bare Co(0001) surface, reaction Ru(EtCp)2 → C14H17Ru* + H* (by C-H scission; Ru(EtCp)2 = bis(ethylcyclopentadienyl)ruthenium) at a full inhibitor layer of bis(dimethylamino)dimethylsilane (bound by SiMe2(NMe2)2 → SiC6H17N2* + ½ H2; 0.7 per nm²), 1.47 nm² surface unit cell, gas-phase pressure of 10 Pa
functional: transition-state theory on optB88-vdW//r²SCAN+rVV10
remark: not checked against measurements; the inhibitors move aside, over an unknown barrier; with estimated vibrations
base-10 logarithm of the reactive sticking coefficient, 250 °C: 0.0

amorphous HfO2 with 6.7 OH per nm², surface Hf atom (bonded to 6 O, and to P of the adsorbate; 3.3 Å below the adsorbate-free surface's top heavy atom) beside intact adsorbed PH3, coverage 0.84 per nm²
functional: HSE06 ΔSCF on r²SCAN+rVV10 geometries
remark: its lab check passed, but had no case like this; one small patch, and a learned potential made the glass; its calibration, in a metal, may not carry over; less sure for a transition metal in a compound
binding energy E_b of the hafnium 4f7/2 level with respect to the vacuum level of the surface without adsorbates (calibrated to one measured line): 20.74 eV

gas-phase dissociative electron attachment e⁻ + Ru(allyl)(cod) → Ru(allyl)⁻ + cod, cod: 1,5-cyclooctadiene
functional: ωB97M-V//ωB97X-D3(BJ)
remark: not checked against measurements; a ground state's spin is unsure; spin-contaminated; lacks the spin-orbit correction
thermodynamic threshold energy at 0 K: 2.65 eV

pristine Ir(111), C atom (bonded to 3 H and Al, and to Ir of the surface) of intact adsorbed AlMe2Cl, adsorbed at a surface density of 0.98 × 10¹⁴ per cm²
functional: r²SCAN+rVV10
remark: partly dissociated, with a bond stretched by over 18%
shortest C-H bond distance: 1.09 Å
length of the longest carbon–hydrogen bond: 1.11 Å
C-Al bond distance: 2.30 Å
carbon–iridium bond distance to the surface: 2.17 Å
vertical offset Δz from the highest non-H atom of the pre-adsorption surface: 2.3 Å

Hf in place of one Mo atom 0.7 Å below the stepped Mo(321) surface
functional: rev-vdW-DF2
Hf height above the topmost atoms of the clean surface: -0.46 Å
off-site relaxation distance of hafnium: 0.29 Å
closest hafnium–molybdenum contact distance: 2.78 Å
Bader charge on Hf: 0.93 e
largest atomic displacement in the host lattice: 0.14 Å

1,2,4-triazole adsorbed on amorphous SiO2 with 4.1 OH per nm², molecularly adsorbed at 0.69 per nm²
functional: ωB97M-V//r²SCAN+rVV10
remark: the same calculation in r2SCAN+rVV10 missed its lab check; distant slab atoms move, so it may depend on the cell's size; one small patch, and a learned potential made the glass; the surface is metastable, as it has a lower form
adsorption energy E_ads (negative = exothermic): -1.25 eV

the gas-phase dissociative electron attachment e⁻ + Mo(CO)(PF3) → Mo(PF3)⁻ + CO
functional: PBE0-D3(BJ)//ωB97X-D3(BJ)
remark: not checked against measurements; a ground state's spin is unsure
thermodynamic threshold energy at 0 K: 1.10 eV

three-coordinated Si defect (2 × Si, 1 × O neighbors) near the interface of Si(001) with Al₂O₃, 0.6 Å into the Si from interface 1, the upper (001) face of Si against Al2O3, total charge 0, reaction: Si-H + H′2 → Si-H′ + HH′
functional: RPBE
remark: one path at one site in one model; the same calculation in HSE06 missed its lab check
energy of the initial state with respect to a lone neutral passivated site and a free H₂ molecule: 0.48 eV
saddle-point energy measured from the neutral passivated site and a gas-phase H₂ molecule at infinite separation: 2.45 eV
final-state energy relative to the isolated neutral passivated site and gas-phase H₂: 0.48 eV

CuAu-I ordered In₀.₅Ga₀.₅As, Pt-for-Ga substitution, total spin moment of 1 μB in the 0 charge state and 0 μB in the -1 charge state
functional: r²SCAN
remark: one charge would lose its carrier to a band; such energies were too low in their lab check
vertical emission energy for radiative hole capture at charge state -1: 0.27 eV

glassy InGaZnO₄, In atom (bonded to 6 O at 2.07 to 2.37 Å), quenched sample no. 4, free of defects
functional: HSE06 on r²SCAN geometries
remark: such values missed their lab check, which had only other elements; a learned potential made the glass
¹¹⁵In NQCC (C_Q): -113 MHz

CF₃C(O)CC(O)O(a) → CF₂C(O)CC(O)O(a) + F(a) on the Cu(111) facet
functional: optB88-vdW//rev-vdW-DF2
remark: the same calculation in rev-vdW-DF2 missed its lab check
activation energy from the adsorbed reactant: 0.81 eV

the aqueous cleavage of the Sn-O bond of Sn(OH)3-OZn(OH)(H2O)2 (a cluster model of an oxide of In, Ga, Zn or Sn, such as IGZO or ITO) by oxalic acid, 3 further explicit waters, etchant at 1 mol/L
functional: r²SCAN-D4/SMD//B3LYP-D4
remark: this method missed its lab check; includes the metal's uptake of water; the metal may hold too few waters; forms with a further bridge, which can be much lower, were left out
Gibbs free energy of the reactant complex relative to the separated reactants at 25 °C: -69.0 kJ mol⁻¹
Gibbs free energy of the product complex relative to the separated reactants at 25 °C: -141.7 kJ mol⁻¹

substitutional defect (CN)_Se in an unsupported 2H-MoSe₂ monolayer
functional: rev-vdW-DF2
remark: such values missed their lab check
E(+/0) - E_VBM: 0.66 eV
E_CBM - E(+/0): 0.83 eV
vacuum-aligned ε(+1/0): -4.87 eV
E(0/−) - E_VBM: 1.47 eV
E_CBM - E(0/−): 0.02 eV
vacuum-aligned ε(0/-1): -4.06 eV

bare Ru(0001), reaction HfCp(NMe2)3 → C11H22HfN3* + H* (by C-H scission; HfCp(NMe2)3 = (cyclopentadienyl)tris(dimethylamido)hafnium) at a full inhibitor layer of ethanol (bound by EtOH → C2H5O* + ½ H2; 5.7 per nm²), 1.57 nm² cell
functional: r²SCAN+rVV10
remark: not checked against measurements; an unconfirmed saddle; the inhibitors move aside, over an unknown barrier
ΔE‡ relative to the separated reactants: 0.93 eV
surface reaction barrier starting from the adsorbed state: 1.57 eV
ΔE_TS, inhibited minus uninhibited surface, each at its best site: 3.98 eV

native oxide of tungsten, modeled as amorphous WO₃ with 4.1 OH per nm², reaction O-H* + MoO2Cl2 → O-MoO2Cl* + HCl at a full inhibitor layer of acetic acid (bound by AcOH + OH* → C2H3O2* + H2O; 3.4 per nm²), 1.46 nm² supercell
functional: optB88-vdW//r²SCAN+rVV10
remark: not checked against measurements; an unconfirmed saddle; one patch of a glass that a learned potential made
ΔE‡ relative to the separated reactants: 0.54 eV
surface reaction barrier starting from the adsorbed state: 1.53 eV
ΔE_TS, inhibited minus uninhibited surface, each at its best site: 0.81 eV

the gas-phase dissociative ionization e⁻ + TaO2Br → TaO2 + Br⁺ + 2 e⁻
functional: ωB97M-V//ωB97X-D3(BJ)
remark: not checked against measurements
thermodynamic threshold energy at 0 K: 15.64 eV